1. TlCr3O8 in C2/m: r2SCAN+U ⟨q_Bader⟩(Tl) 0.92 e, ⟨q_Bader⟩(Cr) 2.14 e, ⟨q_Bader⟩(O) -0.92 e
2. BaBi2Al2O7 in R32: DFT (r2SCAN) valence-band separation Ev1 − Ev2 0.00 eV
3. LaPS4 in P21/m: r2SCAN+rVV10 in-plane electron effective mass 0.83 m_0, electron DOS effective mass 1.9 m_0, effective DOS Nc (T = 300 K) 6.8e+19 cm⁻³, energy of the next conduction band above the lowest one 0.36 eV, hole mass 2.8 m_0, intralayer hole effective mass 3.0 m_0
4. Sm2OS2 in P21/c: DFT (r2SCAN) electron effective mass along b 1.2 m_0, electron effective mass along a direction 4° from [001] 1.9 m_0, electron effective mass at 4° from the normal to the bc plane 15 m_0
5. Y2AgSe in Cmcm: DFT (r2SCAN) C44 36.3 GPa, C55 58.1 GPa, C66 17.7 GPa
6. Cs2KGaCl6 in Fm-3m: r2SCAN+rVV10 E_f -2.02 eV/atom
7. La2AgAu in Pmn21: DFT (r2SCAN) g(EF) 0.62 per eV per atom
8. CsTlTeF6 in P3: hybrid DFT (HSE06) computed E_gap 5.45 eV
9. RbCrVI6 in P312: r2SCAN+U+rVV10 EFG Vzz (Rb) -2.83 ×10²¹ V/m², asymmetry parameter of the electric field gradient at Rb 0.00, magnitude of the Rb quadrupole coupling constant 9.15 MHz, frequency of the uppermost Rb NQR line 4.58 MHz, EFG Vzz (Cr) 0.23 ×10²¹ V/m², asymmetry parameter of the electric field gradient at Cr 0.00
10. CoFeV4O12 in P1: r2SCAN+U C24 6.2 GPa, C25 2.6 GPa, C26 3.8 GPa, C34 4.2 GPa, C35 1.4 GPa, C36 4.2 GPa
11. GeAs2O4 in P21/c: DFT (r2SCAN) electron DOS effective mass 2.2 m_0, effective DOS Nc (T = 300 K) 8e+19 cm⁻³, energy of the next conduction band above the lowest one 0.00 eV, hole mass 2.1 m_0, density-of-states mass md* for holes 4.3 m_0, effective density of states in the valence band at room temperature 2.2e+20 cm⁻³
12. La2Rh3AuGa4 in P-4m2: DFT (r2SCAN) volume-normalised absorption cross-section of a small spherical particle in water over 400–700 nm 20 μm²/μm³, volume-normalised absorption cross-section of a small spherical particle in water over 700–1350 nm 6.5 μm²/μm³
13. AcRuOsSi2 in I-4m2: DFT (r2SCAN) volume-normalised absorption cross-section of a small spherical particle in water over 400–700 nm 15 μm²/μm³, volume-normalised absorption cross-section of a small spherical particle in water over 700–1350 nm 8.1 μm²/μm³
14. Rb2Te5 in C2/m: r2SCAN+rVV10 shear modulus G 9.2 GPa, tensile modulus 23.6 GPa, negative ratio of transverse to axial strain 0.28, mass density 4.94 g/cm3, bulk modulus B 17.8 GPa, universal anisotropy index (5G_V/GR + KV/KR − 6) 2.0
15. Ni2Pd2Pt in Immm: DFT (r2SCAN) average volume of nickel atoms by Bader partitioning 10.4 Å³, average volume of palladium atoms by Bader partitioning 14.9 Å³, average volume of platinum atoms by Bader partitioning 16.6 Å³
16. C10H13NO2S in P-1: r2SCAN+rVV10 ⟨q_Bader⟩(C) -0.01 e, ⟨q_Bader⟩(H) 0.09 e, ⟨q_Bader⟩(O) -1.39 e, ⟨q_Bader⟩(N) -1.41 e, ⟨q_Bader⟩(S) 3.17 e
17. BaNdFe2O5 in Pmma: r2SCAN+U average volume of barium atoms by Bader partitioning 22.4 Å³, average volume of neodymium atoms by Bader partitioning 15.6 Å³, average volume of iron atoms by Bader partitioning 9.5 Å³, average volume of oxygen atoms by Bader partitioning 13.0 Å³
18. Er2B2O5Cl2 in Pbam: DFT (r2SCAN) c-axis electron effective mass 1.1 m_0, me*[100] 1.4 m_0, electron effective mass along b 2.0 m_0
19. Cu2Ta4O11 in C2/c: DFT (r2SCAN) C44 89.4 GPa, C55 82.9 GPa, C66 17.1 GPa, C15 13.1 GPa, C25 -8.2 GPa, C35 3.8 GPa
20. CsErP4O12 in P21/c: DFT (r2SCAN) average volume of cesium atoms by Bader partitioning 34.1 Å³, average volume of erbium atoms by Bader partitioning 12.3 Å³, average volume of phosphorus atoms by Bader partitioning 2.9 Å³, average volume of oxygen atoms by Bader partitioning 15.2 Å³
21. Y2Rh5Zn5 in Pmmm: DFT (r2SCAN) shortest Rh–Zn bond length 2.50 Å, nearest-neighbour spacing d(Zn–Zn) 2.51 Å, shortest Y–Zn bond length 2.97 Å
22. Zr2NiIr in P21/m: DFT (r2SCAN) ε′(633 nm) -0.60, ε″(633 nm) 23
23. Hf2NiAl8 in P4/mmm: DFT (r2SCAN) interband ε2 at 0.5 eV 88, interband ε2 at 0.75 eV 51, interband ε2 at 1 eV 34, interband ε2 at 1.25 eV 31, interband ε2 at 1.5 eV 25, interband ε2 at 2 eV 18
24. Sc5CoRh2 in Pbam: DFT (r2SCAN) Sc 3d projected DOS at the Fermi level (states/eV per Sc atom) 0.41, Co 3d projected DOS at the Fermi level (states/eV per Co atom) 0.17, Rh 4d projected DOS at the Fermi level (states/eV per Rh atom) 0.16